- rock-salt potassium bromide: r²SCAN density ρ 2.739 g cm⁻³, average nearest-neighbour interatomic distance 3.304 Å, a-axis lattice constant 6.608 Å, ⟨d⟩ from the Br site to its 6 NNs 3.304 Å; vs experimental value: density = 2.7 g/cm³ (298 K), a = 6.6 Å (NaCl type, 298 K)
- WGeSi (I4mm): PET-OMat-S (machine-learned potential) cell volume per atom 14.5 Å³/atom
- CdZnSc4O8 (F-43m), +4.5% shear strain between [110] and [001]: PET-OMAD-S+D3(BJ) (machine-learned potential) strain energy 5.811 meV per atom, shear stress 3.425 GPa
- sodium metasilicate (Cmc2<sub>1</sub>): revPBE (remark: doubtful: it includes the strain energy of another functional's geometry) ΔH<sub>f</sub> -2.21 eV per atom; vs experimental value: formation enthalpy = -372.2 kcal/mol (298 K)